Calculated properties

## NiAl (P213)
LDA results
enthalpy of formation: -0.68 eV atom⁻¹
observed: NiAl (B2, Pm-3m): formation enthalpy = -120 kJ/mol

## BaSr3Mg2As4 (Cm)
MACE-MPA-0 (machine-learned potential) results
enthalpy of formation: -1.03 eV atom⁻¹

## CdHgMg2S5Zn (Cm)
LDA results
enthalpy of formation: -0.94 eV atom⁻¹

## GaScZr (P4/nmm)
PBEsol results
enthalpy of formation: -0.42 eV atom⁻¹

## CCa2F2N2 (P-3m1)
LDA results
remark: doubtful: it includes the strain energy of another functional's geometry
enthalpy of formation: -2.39 eV atom⁻¹

## Si6V2W (C222)
rev-vdW-DF2 results
remark: doubtful: it includes the strain energy of another functional's geometry
enthalpy of formation: -0.36 eV atom⁻¹

## HfO6SiSn2 (R3)
optB86b-vdW results
remark: doubtful: it includes the strain energy of another functional's geometry
enthalpy of formation: -2.48 eV atom⁻¹

## GaNi4Zr (F-43m)
HSE06 results
remark: doubtful: it includes the strain energy of another functional's geometry
enthalpy of formation: -0.37 eV atom⁻¹

## SrMg3Pd2 (P6/mmm)
rev-vdW-DF2 results
enthalpy of formation: -0.51 eV atom⁻¹

## CuIn2LiSe3Te (Cm)
PET-OMat-S (machine-learned potential) results
enthalpy of formation: -0.60 eV atom⁻¹

## Cs2MgGeCl6 (Fm-3m)
r2SCAN results
enthalpy of formation: -1.85 eV atom⁻¹

## trimanganese silicide (Pm-3n)
PBEsol results
enthalpy of formation: -0.34 eV atom⁻¹
observed: Mn3Si (Fm-3m): formation enthalpy = -25.6 kcal/mol (298 K)

## F6Rb3Sb (R3)
r2SCAN results
enthalpy of formation: -2.79 eV atom⁻¹

## Heusler MgNi2In (Fm-3m)
r2SCAN results
enthalpy of formation: -0.18 eV atom⁻¹

## AuNaP2 (Cm)
PBEsol results
enthalpy of formation: -0.24 eV atom⁻¹

## Fr2GeCl4 (I4/mmm)
r2SCAN results
enthalpy of formation: -1.68 eV atom⁻¹

## Ge4Ir4LaSr (Cmmm)
r2SCAN results
enthalpy of formation: -0.78 eV atom⁻¹

## SnTe4Zn3 (P-43m)
BLYP results
enthalpy of formation: -0.39 eV atom⁻¹

## HgMg4Te6Zn (P3m1)
SevenNet-l3i5 (machine-learned potential) results
enthalpy of formation: -0.68 eV atom⁻¹

## O4SiSn (Pnc2)
r2SCAN results
enthalpy of formation: -2.23 eV atom⁻¹

## CNaOP (R-3)
LDA results
enthalpy of formation: -0.88 eV atom⁻¹

## Hf2OZr2 (P-3m1)
r2SCAN+D3(BJ) results
enthalpy of formation: -1.07 eV atom⁻¹

## WMoSiGe3 (Amm2)
optB86b-vdW results
enthalpy of formation: -0.12 eV atom⁻¹

## Al2MgSe4 (P-42m)
r2SCAN results
enthalpy of formation: -1.15 eV atom⁻¹

## MoFe2ScN (P4/mmm)
mBEEF results
remark: not the ground state
enthalpy of formation: -0.14 eV atom⁻¹

## AuKSSe (Pmc2_1)
PBEsol results
enthalpy of formation: -0.59 eV atom⁻¹

## BaSrAg2PAs (Imm2)
r2SCAN results
enthalpy of formation: -0.90 eV atom⁻¹

## Al5As3Sb2 (Cm)
PBEsol results
enthalpy of formation: -0.29 eV atom⁻¹

## Pt2Rh (P-3m1)
r2SCAN results
enthalpy of formation: 0.00 eV atom⁻¹

## AgCa2Pt3 (R-3m)
PET-OMat-S (machine-learned potential) results
enthalpy of formation: -0.78 eV atom⁻¹

## AgRh2Sc3 (P4/mmm)
r2SCAN results
enthalpy of formation: -0.82 eV atom⁻¹

## AlNi2Sc (P6_3/mmc)
HSE06 results
enthalpy of formation: -0.63 eV atom⁻¹